Simulation summary

At the DFT-r2SCAN level, hafnium(IV) silicate(010) surface [No. 65] (film thickness 6.6 Å) shows a mean NN distance of 1.816 Å, a height difference between the highest and lowest nuclei in the film of 5.839 Å and a minimum interatomic distance of 1.717 Å.
According to DFT-PBEsol, alpha-copper indium selenide(110) surface (film thickness 8.2 Å) has a mean NN distance of 2.406 Å, a height difference between the highest and lowest nuclei in the film of 6.668 Å and a minimum interatomic distance of 2.312 Å.
At the DFT-PBEsol level, the (010) surface plane of Ta-V-W compound Ta2VW3 [No. 65] (film thickness 6.8 Å) shows a mean NN distance of 2.682 Å, a height difference between the highest and lowest nuclei in the film of 4.636 Å and a minimum interatomic distance of 2.613 Å.
According to DFT-PBEsol, the (101) surface plane of La2BiO2 (lanthanum bismuth oxide) [No. 139] (film thickness 7.7 Å) has a mean NN distance of 2.463 Å, a height difference between the highest and lowest nuclei in the film of 6.066 Å and a minimum interatomic distance of 2.221 Å.